With WC, we obtain for CoCu3 (No. 67) a net spin moment of 0.4 μB per atom.

With PBE, we obtain for CoAg (No. 59) a net spin moment of 0.9 μB per atom.

Calculations on NaMnO2 (P-1) (-2.4% biaxial strain in the (001) plane) with PBE+U yield a net spin moment of 0.0 μB per atom.

Calculations on Hf2NbTiO8 (No. 111) (ε_[001] = +1.6%, uniaxial) with r2SCAN yield a net spin moment of 0.1 μB per atom.

With PBE+U, we obtain for K3Fe2ZnF9 (No. 123) a net spin moment of 0.0 μB per atom.

Calculations on MnSnS3 (R3) with HSE06 yield a net spin moment of 0.6 μB per atom.

With PBEsol, we obtain for CoAgCu (No. 44) a net spin moment of 0.5 μB per atom.

Calculations on Rb4Fe3O6 (No. 12) with r2SCAN yield a net spin moment of 0.0 μB per atom.

Calculations on Co3Ni3Cd2N2 (No. 47) with r2SCAN yield a net spin moment of 0.5 μB per atom.

Calculations on Mn2Cd2Sn (No. 81) with PBE yield a net spin moment of 1.1 μB per atom.

With LDA, we obtain for HCrO2 (No. 87) a net spin moment of 0.7 μB per atom.

With PBE, we obtain for ZrCrTl (No. 194) a net spin moment of 0.0 μB per atom.

With PBEsol, we obtain for V2TaNbO8 (No. 71) a net spin moment of 0.3 μB per atom.

Calculations on C14 Laves phase TiFe2 (No. 194) (-1.5% (0001) biaxial strain) with AM05 yield a net spin moment of 0.3 μB per atom.

With LDA, we obtain for Co7Ge2Si2 (No. 156) a net spin moment of 0.1 μB per atom.

With vdW-DF-C09, we obtain for MnSSe (No. 10) a net spin moment of 0.9 μB per atom.

With r2SCAN, we obtain for Ti3Cr3Al2C4 (P-3m1) (on the lattice of Ti3Ta3Al2C4) a net spin moment of 0.5 μB per atom.

Calculations on Mn2CoAuP2 (Pmn21) with r2SCAN+rVV10 yield a net spin moment of 1.3 μB per atom.

Calculations on CaFe3Cr4O12 (No. 204) with PBE+U yield a net spin moment of 0.2 μB per atom.

With PBE+U, we obtain for Ca2MnF6 (No. 64) a net spin moment of 0.0 μB per atom.

With LDA, we obtain for RuCoNi2 (No. 160) a net spin moment of 0.5 μB per atom.

With PBEsol, we obtain for AgAuCo2In8 (No. 89) a net spin moment of 0.0 μB per atom.

Calculations on V13Fe8Al9 (No. 160) with PBE yield a net spin moment of 0.1 μB per atom.

Calculations on CrRhGe (No. 46) with PBE yield a net spin moment of 0.0 μB per atom.

Calculations on Mn2FeSb (No. 216) with LDA (remark: doubtful) yield a net spin moment of 0.8 μB per atom.

Calculations on NiPd (No. 123) (ordered P4/mmm structure with 22% unlike-atom pairs) with SCAN yield a net spin moment of 0.5 μB per atom.

With r2SCAN, we obtain for Co3As4O14 (No. 2) a net spin moment of 0.2 μB per atom.

With PBEsol, we obtain for Fe2PtNi (No. 47) a net spin moment of 1.6 μB per atom.

Calculations on rutile-type chromium dioxide (rutile-type starting structure) with PBEsol yield a net spin moment of 0.7 μB per atom. Measurements on it find a saturation moment per atom of 0.667 μB (rutile).

With PBE+U, we obtain for Mn2FeVO6 (No. 2) a net spin moment of 0.0 μB per atom.

With r2SCAN, we obtain for cubic cobalt(II) oxide (No. 225) (remark: not the ground state) a net spin moment of 1.5 μB per atom.

With optB88-vdW, we obtain for CoSn (No. 194) a net spin moment of 0.4 μB per atom.